DFT results

1. HgW₈ (space group I4/mmm): mTASK density of electronic states g(E) within roughly 0.2 eV on either side of the Fermi level 0.624 states/eV per atom
2. GaTi₄SiN₂ (space group P6̄m2): GGA-PBEsol density of electronic states g(E) within roughly 0.2 eV on either side of the Fermi level 0.468 states/eV per atom, isotropic shear modulus μ (Hill approximation) 115.2 GPa, Hill Young's modulus EH 285.5 GPa, single-crystal elastic constant C11 307.9 GPa, single-crystal elastic constant C12 102.4 GPa, single-crystal elastic constant C13 124.5 GPa